We ran r2SCAN+U on La<sub>2</sub>TbTiO<sub>6</sub> (Pmmm) and found that its density is 6.23 g/cm³ and its energy above competing phases is 155 meV/atom.

When FeNi7 (P-6m2) is calculated with r2SCAN meta-GGA, the density is 9.06 g/cm³, the energy above competing phases is 45 meV/atom, the cohesive energy is 4.68 eV/atom and the states at Fermi level is 1.33 per eV per atom.

When CuRh<sub>2</sub>O<sub>6</sub> (Pnnm) is calculated with r2SCAN+U+rVV10, the density is 6.70 g/cm³ and the energy above competing phases is 81 meV/atom.

We ran r2SCAN meta-GGA on WCo<sub>3</sub>B<sub>2</sub> (R-3m) and found that its density is 11.33 g/cm³, its energy above competing phases is 107 meV/atom, its cohesive energy is 5.93 eV/atom and its states at Fermi level is 0.44 per eV per atom.

When YNiTiS<sub>5</sub> (Pnnm) is calculated with r2SCAN+rVV10, the density is 3.88 g/cm³, the energy above competing phases is 114 meV/atom, the cohesive energy is 5.06 eV/atom and the states at Fermi level is 0.02 per eV per atom.

When BaSr<sub>5</sub>As<sub>3</sub> (P-1) is calculated with r2SCAN meta-GGA, the density is 4.25 g/cm³, the energy above competing phases is 23 meV/atom, the cohesive energy is 3.29 eV/atom and the states at Fermi level is 0.14 per eV per atom.

We ran r2SCAN+rVV10 on NiAs-type AlP (P63/mmc) and found that its density is 3.02 g/cm³, its energy above competing phases is 282 meV/atom, its cohesive energy is 4.09 eV/atom and its states at Fermi level is 0.10 per eV per atom. In the lab, AlP (F-43m) shows a density of 2.42 g/cm³. In the lab, AlP (zincblende, F-43m) shows a cohesive energy of 4.2 eV per atom.

When PNTe (P-62m) is calculated with r2SCAN+rVV10, the density is 4.26 g/cm³, the energy above competing phases is 286 meV/atom and the cohesive energy is 3.58 eV/atom.